First-principles data

| Crystal | System | Method | Remark | Magnetic moment within the fragment of 1 Al and 1 Cl's atomic spheres (at 103.03 fs) [μB] |
|---|---|---|---|---|
| OH-terminated a-Al₂O₃, reconstructed, with 5.4 Cl/nm² substituted for OH | recoil ejection of AlCl from the surface, kick along the outward normal to the group fragment of 1 Al and 1 Cl as a whole with ligands that it shared with its neighbours, which has 3 Al-O and 1 Cl-Al bonds to the surface and whose Al lies 3.80 Å below the highest atom, 1.11 nm² cell at 0 K, one trajectory after a recoil of 28.84 eV | r2SCAN molecular dynamics | a learned potential made the glass | 0.21 |